Calculated properties

(101) α-cristobalite SiO2 bearing 4.9 CH3 groups bonded to Si per nm², etch step (*O)3Si(CH3) + HF(g) + H2O(g) → (*O)2SiF(CH3) + *OH + H2O(g) (HF breaking the Si-O back bond, with H2O as the proton's relay), 1.63 nm² surface cell | rev-vdW-DF2//r2SCAN+rVV10 (remark: r2SCAN+rVV10 missed its lab check on barriers) | energy barrier from the adsorbed reactants to the transition state 1.36 eV | saddle-point energy relative to the separated-reactant asymptote 0.49 eV | ΔE‡_rev (from an intermediate) 0.06 eV